Simulation summary

Within CCSD(T)//ωB97X-D3(BJ), the gas-phase dissociative electron attachment e⁻ + SiH2(NMe2)2 → SiH(NMe2)2 + H⁻ (remark: not checked against measurements) is found to have a minimum energy thermochemically required for the reaction at 0 K of 3.20 eV.

the gas-phase ion-pair formation e⁻ + WOI → WI⁺ + O⁻ + e⁻ was studied in r2SCAN-D4//ωB97X-D3(BJ) (remark: not checked against measurements), where its minimum energy thermochemically required for the reaction at 0 K equals 13.73 eV.

dissociative electron attachment to gas-phase GeI2 yielding I⁻ and GeI was studied in CCSD(T)//ωB97X-D3(BJ) (remark: not checked against measurements), where its minimum energy thermochemically required for the reaction at 0 K equals -0.35 eV.

Within r2SCAN-D4//ωB97X-D3(BJ), the electron-induced ion-pair dissociation of gaseous BCl2(PH3) into PH3⁺ and BCl2⁻ (remark: not checked against measurements) is found to have a minimum energy thermochemically required for the reaction at 0 K of 9.52 eV.

Within PBE0-D3(BJ)//ωB97X-D3(BJ), ion-pair dissociation of gaseous ScBr into Sc⁺ and Br⁻ by electron impact (remark: not checked against measurements; a ground state's spin is unsure) is found to have a minimum energy thermochemically required for the reaction at 0 K of 7.16 eV.

Within r2SCAN-D4//ωB97X-D3(BJ), dissociative electron attachment to gas-phase CFBr2 yielding F⁻ and CBr2 (remark: not checked against measurements) is found to have a minimum energy thermochemically required for the reaction at 0 K of 1.12 eV.

the gas-phase ion-pair formation e⁻ + TiF3(NMe2) → TiF3⁻ + NMe2⁺ + e⁻ was studied in PBE0-D3(BJ)//ωB97X-D3(BJ) (remark: not checked against measurements; a ground state's spin is unsure; the ion is taken intact, though it has a lower isomer), where its minimum energy thermochemically required for the reaction at 0 K equals 10.87 eV.

the gas-phase dissociative ionization e⁻ + GeMe3(OCH2CF3) → GeMe3⁺ + OCH2CF3 + 2 e⁻ was studied in PBE0-D3(BJ)//ωB97X-D3(BJ) (remark: not checked against measurements), where its minimum energy thermochemically required for the reaction at 0 K equals 10.23 eV.